Q: What does r2SCAN give for SrZn2N2 (space group C2/m)?
A: The shear modulus is 64.6 GPa, the Young's modulus is 164 GPa, the Poisson ratio is 0.27, the density is 6.05 g/cm³, the hydrostatic bulk modulus is 118 GPa and the universal anisotropy index is 0.15.

Experiment gives Mn3Si (low temperature form, Fm-3m) a density of 6.71 g/cm³ (pycnometry).
Q: What does r2SCAN give for Mn3Si (space group I4/mmm)?
A: The shear modulus is 101 GPa, the Young's modulus is 247 GPa, the Poisson ratio is 0.23, the density is 6.66 g/cm³, the hydrostatic bulk modulus is 150 GPa and the universal anisotropy index is 0.67.

Q: What does r2SCAN give for CrFe8 (space group I4/mmm)?
A: The shear modulus is 84.0 GPa, the Young's modulus is 215 GPa, the Poisson ratio is 0.28, the density is 7.83 g/cm³, the hydrostatic bulk modulus is 163 GPa and the universal anisotropy index is 0.56.

Task: estimate the r2SCAN result for La7Ir4Pd (space group Cm).
Answer: shear modulus 16.7 GPa, Young's modulus 45.8 GPa, Poisson ratio 0.37, density 9.02 g/cm³, hydrostatic bulk modulus 59.2 GPa and universal anisotropy index 1.8

Task: estimate the r2SCAN result for Sc2TiSnC (space group P4/mmm).
Answer: shear modulus 85.5 GPa, Young's modulus 206 GPa, Poisson ratio 0.20, density 5.11 g/cm³, hydrostatic bulk modulus 115 GPa and universal anisotropy index 0.09

Q: What does r2SCAN give for Ta3Mo2Pt (space group P4/mmm)?
A: The shear modulus is 82.1 GPa, the Young's modulus is 222 GPa, the Poisson ratio is 0.35, the density is 15.4 g/cm³, the hydrostatic bulk modulus is 245 GPa and the universal anisotropy index is 0.53.

Q: What does r2SCAN give for YTi6Ge4 (space group R-3m)?
A: The shear modulus is 66.0 GPa, the Young's modulus is 166 GPa, the Poisson ratio is 0.26, the density is 5.76 g/cm³, the hydrostatic bulk modulus is 114 GPa and the universal anisotropy index is 0.58.

Q: What does r2SCAN give for La6AgAl (space group I4/mmm)?
A: The shear modulus is 18.8 GPa, the Young's modulus is 48.3 GPa, the Poisson ratio is 0.29, the density is 6.35 g/cm³, the hydrostatic bulk modulus is 37.7 GPa and the universal anisotropy index is 0.37.